Simulation summary

Calculations on Ca₃LaFe₄C₄ (calcium lanthanum iron carbide) (space group I4mm, no. 107) (-0.5% equibiaxial strain in (100)) with r2SCAN meta-GGA yield a DOS within ~0.4 eV of EF of 0.719 states/eV per atom, an energy relative to the unstrained structure of 0.521 meV/atom and an average in-plane stress (σxx + σyy)/2 (tensile > 0) of -0.922 GPa.